[DFT (r2SCAN)] trigonal hafnium zirconium nitride Hf2Zr6N (P-3m1), (11-21) surface: E_vac − E_F = 3.20 eV
[DFT (r2SCAN)] trigonal lanthanum zirconium nitride LaZr2N3 (P-3m1), (10-12) surface: E_vac − E_F = 1.83 eV
[DFT (r2SCAN)] LiIrPd3Zn3 (R-3m), (01-12) surface: E_vac − E_F = 4.44 eV
[DFT (r2SCAN)] Mg3Cu2 (P4/mbm), (201) surface: E_vac − E_F = 3.87 eV
[DFT (LDA)] hexagonal molybdenum beryllium boride MoBeB (P6_3/mmc), (10-13) surface: E_vac − E_F = 4.68 eV
[DFT (r2SCAN)] orthorhombic Pr2PdSn6 intermetallic (Cmmm), (1 3 1) surface: E_vac − E_F = 3.87 eV
[DFT (r2SCAN)] tetragonal FeCoAl2 intermetallic (I4/mmm), (2 1 3) surface: E_vac − E_F = 4.51 eV
[r2SCAN+rVV10] monoclinic nickel iron thorium nitride NiFeTh3N5 (C2/m), (5 1 0) surface: E_vac − E_F = 3.43 eV
[DFT (r2SCAN)] monoclinic Ta2Co2GeSi (P2_1/m), (1 1 -2) surface, spin-restricted: E_vac − E_F = 4.64 eV
[DFT (r2SCAN)] monoclinic molybdenum phosphide Mo2P (P2_1/m), (1 0 0) surface: E_vac − E_F = 4.59 eV
[DFT (r2SCAN)] orthorhombic magnesium vanadium boride Mg2VB5 (Cmcm), (1 5 1) surface: E_vac − E_F = 3.93 eV
[DFT (r2SCAN)] monoclinic iron cobalt silicide FeCoSi2 (P2_1), (1 0 -1) surface: E_vac − E_F = 4.66 eV